DFT results

Compound	Method	Remark	Result
single Mg atom on free-standing monolayer 1H-MoTe<sub>2</sub> with a single Mo vacancy	rev-vdW-DF2 on r2SCAN+rVV10 geometries	not checked against measurements; leaving the opening costs more	permeation barrier across the sheet, referenced to the landing site 0.00 eV
Mn/1T-SnS<sub>2</sub> monolayer with one upper-face S monovacancy (one Mn atom, no substrate)	HSE06+rVV10 on r2SCAN+rVV10 geometries	not checked against measurements; may not be converged; a trap on the path costs more to leave; from below, a trap on the path costs more to leave; assumes that the spin changes freely	E<sub>b</sub>(top→bottom) through the sheet, referenced to the landing site 1.30 eV; permeation barrier through the sheet from the lower side, relative to the adsorption site where the atom lands 1.70 eV
one B atom on free-standing monolayer 1H-WS2 with one S vacancy in the upper face	rev-vdW-DF2 on r2SCAN+rVV10 geometries	r2SCAN+rVV10 missed the one such barrier measured; bonds of the sheet break open; only between two bound sites, not for getting free; partly strain, at r2SCAN+rVV10's lattice constant	translocation barrier from the upper-side landing site 2.90 eV; permeation barrier from below, referenced to the landing site 0.94 eV
single Cr atom on suspended pristine graphene, 2% biaxial tension applied	RPBE on r2SCAN+rVV10 geometries	not checked against measurements; assumes that the spin changes freely	permeation barrier across the sheet, referenced to the landing site 7.15 eV
isolated Re atom on substrate-free 1H-WSe<sub>2</sub> single layer with two side-by-side through-thickness Se divacancies	r2SCAN+rVV10	not checked against measurements; leaving the opening costs more	permeation barrier across the sheet, referenced to the landing site 0.64 eV
single Ta atom on a free-standing 1H-MoS<sub>2</sub> sheet one layer thick, with one S vacancy on its upper face, stretched 4% biaxially	rev-vdW-DF2 on r2SCAN+rVV10 geometries	not checked against measurements; from below, a trap on the path costs more to leave; leaving the opening costs more	E<sub>b</sub>(top→bottom) through the sheet, referenced to the landing site 2.32 eV; permeation barrier through the sheet from the lower side, relative to the adsorption site where the atom lands 0.39 eV
one S atom on free-standing single-layer 1H-WSe<sub>2</sub> with an opposite-face Se divacancy of minimal separation	rev-vdW-DF2 on r2SCAN+rVV10 geometries	r2SCAN+rVV10 missed the one such barrier measured; bonds of the sheet break open; only between two bound sites, not for getting free; assumes that the spin changes freely; leaving the opening costs more; partly strain, at r2SCAN+rVV10's lattice constant	activation energy for crossing the sheet from the site where it lands 2.30 eV
one Nb atom on a free-standing h-BN sheet, one layer thick, with a 21.8° grain boundary built from 5-7 dislocation cores with N-N bonds	rev-vdW-DF2 on r2SCAN+rVV10 geometries	not checked against measurements; a trap on the path costs more to leave; from below, a trap on the path costs more to leave; the highest hop lies on one face, not in the crossing	E<sub>b</sub>(top→bottom) through the sheet, referenced to the landing site 0.90 eV; permeation barrier through the sheet from the lower side, relative to the adsorption site where the atom lands 0.91 eV
one Cr atom on free-standing monolayer 1H-MoS2 with two S vacancies, one in each face and as close as they can be, at 4% biaxial tension	rev-vdW-DF2 on r2SCAN+rVV10 geometries	not checked against measurements; assumes that the spin changes freely	permeation barrier across the sheet, referenced to the landing site 1.45 eV
one Cd atom on free-standing monolayer 1H-MoTe2 with two Te vacancies, one in each face and as close as they can be	HSE06+rVV10 on r2SCAN+rVV10 geometries	not checked against measurements; may not be converged; a trap on the path costs more to leave	permeation barrier across the sheet, referenced to the landing site 0.40 eV
one O atom on free-standing single-layer 1H-MoS<sub>2</sub> with an opposite-face S divacancy of minimal separation	r2SCAN+rVV10	r2SCAN+rVV10 missed the one such barrier measured; bonds of the sheet break open; only between two bound sites, not for getting free; assumes that the spin changes freely; leaving the opening costs more	activation energy for crossing the sheet from the site where it lands 1.21 eV
individual Pb atom on a free-standing 1H-WS<sub>2</sub> monolayer in which O occupies one S site of the upper S plane	rev-vdW-DF2 on r2SCAN+rVV10 geometries	not checked against measurements; assumes that the spin changes freely	E<sub>b</sub>(top→bottom) through the sheet, referenced to the landing site 8.12 eV; permeation barrier through the sheet from the lower side, relative to the adsorption site where the atom lands 8.01 eV
one Sr atom on free-standing monolayer 1H-MoS2 with three empty S columns about one ring	rev-vdW-DF2 on r2SCAN+rVV10 geometries	not checked against measurements	permeation barrier across the sheet, referenced to the landing site 4.70 eV
one Y atom on free-standing monolayer 1H-MoTe2 with one Mo vacancy	HSE06+rVV10 on r2SCAN+rVV10 geometries	not checked against measurements; a trap on the path costs more to leave; leaving the opening costs more	permeation barrier across the sheet, referenced to the landing site 0.28 eV
individual Ta atom on a free-standing 1H-MoSe<sub>2</sub> membrane with a defect cut from its upper face by removing one Mo and three Se atoms bonded to it	HSE06+rVV10 on r2SCAN+rVV10 geometries	not checked against measurements; a trap on the path costs more to leave; leaving the opening costs more	E<sub>b</sub>(top→bottom) through the sheet, referenced to the landing site 1.03 eV; permeation barrier through the sheet from the lower side, relative to the adsorption site where the atom lands 1.16 eV
one Se atom on free-standing monolayer h-BN with a tetravacancy centred on a missing N (the N and its three neighbours) whose 6 edge atoms are O	rev-vdW-DF2 on r2SCAN+rVV10 geometries	r2SCAN+rVV10 missed the one such barrier measured; the atom probably desorbs more easily than it passes; partly strain, at r2SCAN+rVV10's lattice constant	activation energy for crossing the sheet from the site where it lands 1.30 eV